the reaction NH2* → NH* + H* on Al/Ru-terminated RuAl(110) by harmonic transition-state theory on RPBE//rev-vdW-DF2 -> log10(k1/s⁻¹), forward step, T = 200 °C 5.2, log10(k1/s⁻¹), forward step, T = 300 °C 6.6, log10(k1/s⁻¹), forward step, T = 400 °C 7.6, log10 of the reverse rate coefficient in s⁻¹ per surface site at 300 °C, for unit coverages of the reacting species 2.1